[mBEEF] BaSr3Mg2As2P2 in Cm: ΔH_f = -1.19 eV per atom
[rSCAN] Bi4 Hf3 Rh4 Ti1 in P4̄3m: ΔH_f = -0.69 eV per atom